First-principles data

Task: estimate the DFT-HSE06 result for ordered MgSe1.5S0.5 [Pm].
Answer: formation energy -0.86 eV atom⁻¹

Q: What does DFT-HSE06 give for Mo3TiV4 [P4/mmm]?
A: The electronic DOS in a window of about ±0.2 eV centered on the Fermi energy is 0.984 states/eV per atom.

Task: estimate the EAM (force field) result for Au (gold) [Fm-3m] (+2% strain applied along the [110] axis).
Answer: E_strain 1.698 meV/atom and uniaxial stress σ (positive in tension) 1.429 GPa

Q: What does DFT-PBEsol give for NTiW [P2/m]?
A: The V/N is 11.9 A^3/atom.

Task: estimate the DFT-PBEsol result for At2BaCdH2O2 [Cm].
Answer: electron effective mass 0.28 m_e

Q: What does DFT-r2SCAN give for ordered Ge0.25Si0.75 [Pmma] (+2% strain applied along the [100] axis)?
A: The distance from Si to its farthest first-shell neighbor is 2.392 angstrom and the mean transverse normal strain is -0.396 %.

Q: What does MACE-MPA-0 (machine-learned potential) give for Al2CuIr [P-6m2]?
A: The second-order elastic constant C44 is 71.88 GPa, the Poisson's ratio from the Hill-averaged bulk and shear moduli is 0.293, the aggregate compressional wave velocity VP is 5.012 km/s, the S-wave velocity of the polycrystalline material is 2.714 km/s and the elastic Debye temperature θD is 374.3 K.

Q: What does PET-MAD-S 1.6 (machine-learned potential) give for Pb6SnTe7 [R-3m]?
A: The V/N is 34.8 A^3/atom.

Q: What does DFT-HSE06 give for Mg2CdSnTe4 [P2/m]?
A: The V/N is 28.1 A^3/atom.

Q: What does DFT-HSE06 give for BeHg4STe4 [Imm2]?
A: The calculated min. direct gap is 0.235 eV.

Task: estimate the DFT-PBEsol result for MgCd3Te4 [P3m1].
Answer: lowest ω_opt(Γ) (< 0 if imaginary) 23.28 cm⁻¹, average lattice thermal conductivity at 300 K 4.233 W/m-K, κ_lat ⊥ c at 300 K 4.473 W/m-K and isotopically pure lattice thermal conductivity κ_pure at 300 K, averaged over x, y and z 4.296 W/m-K

Q: What does AM05+U give for Al4LaY [F-43m]?
A: The electronic DOS in a window of about ±0.2 eV centered on the Fermi energy is 0.705 states/eV per atom.